First-principles data

crystal, symmetry, case, functional, remark, result, observed
rhombohedral Ga3InSe4, No. 160, -, HSE06+D3, -, atomic volume 26.3 Å³/atom, -
LiYbCd, P-6m2, -, DFT (PBEsol), -, "near-Fermi-level density of states (DOS, window half-width ≈ 0.2 eV) 0.739 states/eV per atom", -
rhombohedral C7Si4Ti3, No. 160, under 1.5 GPa pressure, DFT (r2SCAN), -, atomic volume 11.4 Å³/atom, -
monoclinic HfSe4W, No. 10, -, hybrid DFT (HSE06), -, "near-Fermi-level density of states (DOS, window half-width ≈ 0.2 eV) 0.419 states/eV per atom", -
wolframite-type scandium tantalate, No. 13, -2.4% [010] uniaxial strain, hybrid DFT (HSE06), -, atomic volume 11.6 Å³/atom, -
CH3GeNO, Pnma, at 6 GPa, rVV10, -, calculated band gap 4.46 eV, -
orthorhombic Co2Pd3Pt3, No. 69, -, DFT (PBEsol), not the ground state, "near-Fermi-level density of states (DOS, window half-width ≈ 0.4 eV) 1.486 states/eV per atom; highest spin moment of any atom 2.074 μ_B", -
tetragonal AlFe2LaO6, No. 123, -, DFT (r2SCAN), -, volumetric mass density 5.603 g cm⁻³; avg. NN distance rNN 2.061 Å; cell parameter a 5.373 Å; lattice parameter c 3.835 Å; mean bond length between the La site and its 12 nearest neighbours 2.693 Å, -
orthorhombic Mg3S4Ta, No. 65, -, r2SCAN-L, doubtful: it includes the strain energy of another functional's geometry, formation energy from the elements -1.16 eV/atom, -
cubic Al3Np, No. 221, -, DFT-LDA, not the ground state, magnetic moment per atom 0.91 μ_B/atom, -
Heusler Ni2SnU, -, -, DFT (PBEsol), -, calculated band gap 0.00 eV, -
tetragonal Pu3Sn, No. 99, -, rMS-RPBEl, -, calculated band gap 0.00 eV, -
Sn2SSeTe2, P2, -, B1WC, -, calculated Eg^dir 1.348 eV; median of the optical transition energies 2.685 eV, -
Ni3PdPt4Pb4, I4mm, +1.5% biaxial strain in the (100) plane, DFT (r2SCAN), -, "near-Fermi-level density of states (DOS, window half-width ≈ 0.4 eV) 0.748 states/eV per atom; strain energy 1.964 meV per atom; mean in-plane stress σ∥ (positive = tensile) 1.077 GPa", -
cubic AlPt3, -, biaxially strained by +1.6% in the (110) plane, LAK, -, atomic volume 15.4 Å³/atom, -
orthorhombic I4K3Rb, No. 65, cell parameters taken from RbTl3I4, hybrid DFT (HSE06), -, avg. NN distance rNN 3.569 Å; mean bond length between the K site and its 6 nearest neighbours 3.579 Å, -
In2GaAlP4, P3m1, -, DFT (PBEsol), -, cell parameter a 3.994 Å; lattice parameter c 13.18 Å; volumetric mass density 4.105 g cm⁻³; avg. NN distance rNN 2.422 Å, -
monoclinic HgLi2S3SeSi, No. 8, -, DFT-LDA, -, formation energy from the elements -1.03 eV/atom, -
CdLaAu2Zn2, P-3m1, -, BLYP, -, "near-Fermi-level density of states (DOS, window half-width ≈ 0.2 eV) 0.537 states/eV per atom", -
MgZn4S3Se2, I-4m2, -, DD-r2SCANH, -, calculated band gap 3.66 eV, -
rhombohedral HgMg2Se5Zn2, No. 160, -, SevenNet-l3i5 (machine-learned potential), -, isotropic shear modulus μ (Hill approximation) 17.43 GPa; Hill-averaged Young's modulus 46.53 GPa; elastic stiffness c11 73.39 GPa; elastic stiffness c12 34.36 GPa; elastic stiffness c13 30.47 GPa; elastic stiffness c33 83.99 GPa, -
hexagonal NaNbS2, No. 187, biaxially strained by -1% in the (0001) plane, r2SCAN+D3(BJ), -, average electron effective mass 0.53 mₑ, -
monoclinic HfMnO4, No. 14, -, MACE-MPA-0 (machine-learned potential), -, lowest ω_opt(Γ) (< 0 if imaginary) 79.18 cm⁻¹, -
orthorhombic AgCu2MnSe4, No. 42, -, OFR2, -, magnetic moment per atom 0.27 μ_B/atom, -
tetragonal Co4CrGa3, No. 123, under 16 GPa pressure, TASK, -, magnetic moment per atom 0.51 μ_B/atom, "CoCr0.25Ga0.75 (alloy) at ambient pressure: saturation moment per atom = 0.35 μB (0 K, quenched, bulk magnetic measurements)"
rhombohedral CdHg2S2Se, No. 160, biaxially strained by -1.5% in the (0001) plane, hybrid DFT (HSE06), -, calculated band gap 0.64 eV, -
In7P5As2, I-4m2, -, DFT (PBEsol), doubtful: the gap is so narrow that the bands may be inverted, hole effective mass (harmonic mean over directions) 0.063 mₑ, -
double perovskite La2LiO6Ru, -, "under uniaxial strain of +2% in the [100] direction, other dimensions fixed", DFT (PBEsol), doubtful: the gap is so narrow that the bands may be inverted, hole effective mass (harmonic mean over directions) 2.206 mₑ, -
monoclinic Cs2Hg2Te3, No. 12, -, WC, doubtful, hole effective mass (harmonic mean over directions) 0.336 mₑ, -
Bi2SbS2, C2/m, +1.5% biaxial strain in the (001) plane, DFT (PBEsol), -, atomic volume 27.2 Å³/atom, -
trigonal C2Cr3N4Ta3, No. 156, -, DFT (PBEsol), -, "near-Fermi-level density of states (DOS, window half-width ≈ 0.4 eV) 0.552 states/eV per atom; spin polarisation near the Fermi level 27.19 %; highest spin moment of any atom 2.357 μ_B", -
rhombohedral LuMg2O6Ta, No. 146, -, DFT (r2SCAN), -, volumetric mass density 7.263 g cm⁻³; avg. NN distance rNN 2.007 Å; cell parameter a 5.276 Å; lattice parameter c 14.24 Å; mean bond length between the Lu site and its 6 nearest neighbours 2.228 Å, -